First-principles data

| formula | symmetry | system | method | remark | result |
|---|---|---|---|---|---|
| YZr2N3 | P-3m1 | spin-orbit: if heavy | isotropic Eliashberg theory in r2SCAN | - | superconducting temperature by isotropic Eliashberg theory in r2SCAN, with any correction for spin-orbit coupling 8.8 K |
| VSi2 | Fddd | spin-orbit: if heavy | isotropic Eliashberg theory in r2SCAN | - | superconducting temperature by isotropic Eliashberg theory in r2SCAN, with any correction for spin-orbit coupling 0.0 K |
| Mg2Ni3Cd3 | P4/mmm | spin-orbit: if heavy | isotropic Eliashberg theory in r2SCAN | - | superconducting temperature by isotropic Eliashberg theory in r2SCAN, with any correction for spin-orbit coupling 0.0 K |
| TiNbB4 | P6/mmm, No. 191 | spin-orbit: if heavy | isotropic Eliashberg theory in r2SCAN | - | superconducting temperature by isotropic Eliashberg theory in r2SCAN, with any correction for spin-orbit coupling 0.0 K |
| ZrNbC | P4/nmm | spin-orbit: if heavy | isotropic Eliashberg theory in r2SCAN | - | superconducting temperature by isotropic Eliashberg theory in r2SCAN, with any correction for spin-orbit coupling 9.5 K |
| LiMgAl6 | Fm-3m, No. 225 | spin-orbit: if heavy | isotropic Eliashberg theory in r2SCAN | - | superconducting temperature by isotropic Eliashberg theory in r2SCAN, with any correction for spin-orbit coupling 1.0 K |
| ScAsS | P3m1 | spin-orbit: if heavy | isotropic Eliashberg theory in r2SCAN | - | superconducting temperature by isotropic Eliashberg theory in r2SCAN, with any correction for spin-orbit coupling 0.0 K |
| VMo | Fd-3m, No. 227 | spin-orbit: if heavy | isotropic Eliashberg theory in r2SCAN | - | superconducting temperature by isotropic Eliashberg theory in r2SCAN, with any correction for spin-orbit coupling 0.2 K |
| BaPtSi2P | I4mm, No. 107 | spin-orbit: if heavy | Eliashberg theory (on r2SCAN's linear response, with PBEsol's spin-orbit correction) | - | superconducting temperature by isotropic Eliashberg theory in r2SCAN, with any correction for spin-orbit coupling 1.2 K; superconducting temperature by anisotropic Eliashberg theory in r2SCAN, with any correction for spin-orbit coupling 1.3 K; electron-phonon coupling λ in r2SCAN, with any correction for spin-orbit coupling 0.49; logarithmic mean energy of the phonons that couple in r2SCAN, with any correction for spin-orbit coupling 18.7 meV; Sommerfeld coefficient γ in r2SCAN, with any correction for spin-orbit coupling 3.94 mJ/(mol K²); London penetration depth without defects in r2SCAN, with any correction for spin-orbit coupling 53 nm |
| TiTaRu2 | Fm-3m, No. 225 | spin-orbit: if heavy | Eliashberg theory (on r2SCAN's linear response, with PBEsol's spin-orbit correction) | - | superconducting temperature by isotropic Eliashberg theory in r2SCAN, with any correction for spin-orbit coupling 6.2 K; superconducting temperature by anisotropic Eliashberg theory in r2SCAN, with any correction for spin-orbit coupling 7.0 K; electron-phonon coupling λ in r2SCAN, with any correction for spin-orbit coupling 0.75; logarithmic mean energy of the phonons that couple in r2SCAN, with any correction for spin-orbit coupling 17.1 meV; Sommerfeld coefficient γ in r2SCAN, with any correction for spin-orbit coupling 11.09 mJ/(mol K²); London penetration depth without defects in r2SCAN, with any correction for spin-orbit coupling 56 nm |
| Be5Al3B4 | P-43m | spin-orbit: if heavy | isotropic Eliashberg theory in r2SCAN | - | superconducting temperature by isotropic Eliashberg theory in r2SCAN, with any correction for spin-orbit coupling 0.0 K |
| Th3PaC4 | R-3m, No. 166 | spin-orbit: if heavy | Eliashberg theory (on r2SCAN's linear response, with PBEsol's spin-orbit correction) | - | superconducting temperature by isotropic Eliashberg theory in r2SCAN, with any correction for spin-orbit coupling 2.8 K; superconducting temperature by anisotropic Eliashberg theory in r2SCAN, with any correction for spin-orbit coupling 2.5 K; electron-phonon coupling λ 0.53; logarithmic mean energy of the phonons that couple 28.1 meV; Sommerfeld coefficient γ in r2SCAN, with any correction for spin-orbit coupling 9.97 mJ/(mol K²); London penetration depth without defects in r2SCAN, with any correction for spin-orbit coupling 86 nm |
| Pd3S | Cmcm, No. 63 | - | isotropic Eliashberg theory in r2SCAN | - | superconducting temperature by isotropic Eliashberg theory in r2SCAN, with any correction for spin-orbit coupling 0.0 K |
| fluorite-type cobalt disilicide | - | spin-orbit: if heavy | isotropic Eliashberg theory in r2SCAN | - | superconducting temperature by isotropic Eliashberg theory in r2SCAN, with any correction for spin-orbit coupling 0.4 K |
| Sc4BC4 | I4/mmm | spin-orbit: if heavy | isotropic Eliashberg theory in r2SCAN | - | superconducting temperature by isotropic Eliashberg theory in r2SCAN, with any correction for spin-orbit coupling 0.0 K |
| molybdenum diboride (MoB2) | R-3m, No. 166 | spin-orbit: if heavy | isotropic Eliashberg theory in r2SCAN | - | superconducting temperature by isotropic Eliashberg theory in r2SCAN, with any correction for spin-orbit coupling 0.0 K |
| Ti2C | R-3m | spin-orbit: if heavy | isotropic Eliashberg theory in r2SCAN | - | superconducting temperature by isotropic Eliashberg theory in r2SCAN, with any correction for spin-orbit coupling 0.5 K |
| CuTe | P4/nmm | spin-orbit: if heavy | Eliashberg theory (on r2SCAN's linear response, with PBEsol's spin-orbit correction) | relaxed again to a c axis 9% longer than its try's | superconducting temperature by isotropic Eliashberg theory in r2SCAN, with any correction for spin-orbit coupling 0.2 K; superconducting temperature by anisotropic Eliashberg theory in r2SCAN, with any correction for spin-orbit coupling 0.3 K; electron-phonon coupling λ in r2SCAN, with any correction for spin-orbit coupling 0.43; Sommerfeld coefficient γ in r2SCAN, with any correction for spin-orbit coupling 3.09 mJ/(mol K²) |
| TiVC2 | Pmmn | spin-orbit: if heavy | isotropic Eliashberg theory in r2SCAN | - | superconducting temperature by isotropic Eliashberg theory in r2SCAN, with any correction for spin-orbit coupling 12.3 K |
| HfZr2TiN4 | P4/mmm, No. 123 | spin-orbit: if heavy | Eliashberg theory (on r2SCAN's linear response, with PBEsol's spin-orbit correction) | - | superconducting temperature by isotropic Eliashberg theory in r2SCAN, with any correction for spin-orbit coupling 17.3 K; superconducting temperature by anisotropic Eliashberg theory in r2SCAN, with any correction for spin-orbit coupling 18.0 K; electron-phonon coupling λ 1.11; logarithmic mean energy of the phonons that couple 21.9 meV; Sommerfeld coefficient γ in r2SCAN, with any correction for spin-orbit coupling 14.71 mJ/(mol K²); London penetration depth without defects in r2SCAN, with any correction for spin-orbit coupling 37 nm |
| Ni4Si | I4/m, No. 87 | - | isotropic Eliashberg theory in r2SCAN | - | superconducting temperature by isotropic Eliashberg theory in r2SCAN, with any correction for spin-orbit coupling 0.0 K |
| TiFe8Ru2Si9 | R-3m, No. 166 | spin-orbit: if heavy | isotropic Eliashberg theory in r2SCAN | - | superconducting temperature by isotropic Eliashberg theory in r2SCAN, with any correction for spin-orbit coupling 0.0 K |
| Hf2CN | I4_1/amd, No. 141 | spin-orbit: if heavy | Eliashberg theory (on r2SCAN's linear response, with PBEsol's spin-orbit correction) | - | superconducting temperature by isotropic Eliashberg theory in r2SCAN, with any correction for spin-orbit coupling 0.7 K; superconducting temperature by anisotropic Eliashberg theory in r2SCAN, with any correction for spin-orbit coupling 0.7 K; electron-phonon coupling λ 0.42; logarithmic mean energy of the phonons that couple 32.8 meV; Sommerfeld coefficient γ in r2SCAN, with any correction for spin-orbit coupling 2.67 mJ/(mol K²); London penetration depth without defects in r2SCAN, with any correction for spin-orbit coupling 37 nm |
| Ac3S4 | I-43d, No. 220 | spin-orbit: if heavy | Eliashberg theory (on r2SCAN's linear response, with PBEsol's spin-orbit correction) | - | superconducting temperature by isotropic Eliashberg theory in r2SCAN, with any correction for spin-orbit coupling 18.4 K; superconducting temperature by anisotropic Eliashberg theory in r2SCAN, with any correction for spin-orbit coupling 18.8 K; electron-phonon coupling λ 2.33; logarithmic mean energy of the phonons that couple 8.8 meV; Sommerfeld coefficient γ in r2SCAN, with any correction for spin-orbit coupling 61.31 mJ/(mol K²); London penetration depth without defects in r2SCAN, with any correction for spin-orbit coupling 184 nm |
| Ti3WC4 | C2/m, No. 12 | spin-orbit: if heavy | Eliashberg theory (on r2SCAN's linear response, with PBEsol's spin-orbit correction) | - | superconducting temperature by isotropic Eliashberg theory in r2SCAN, with any correction for spin-orbit coupling 3.8 K; superconducting temperature by anisotropic Eliashberg theory in r2SCAN, with any correction for spin-orbit coupling 3.9 K; electron-phonon coupling λ in r2SCAN, with any correction for spin-orbit coupling 0.56; logarithmic mean energy of the phonons that couple in r2SCAN, with any correction for spin-orbit coupling 32.4 meV; Sommerfeld coefficient γ in r2SCAN, with any correction for spin-orbit coupling 8.51 mJ/(mol K²); London penetration depth without defects in r2SCAN, with any correction for spin-orbit coupling 48 nm |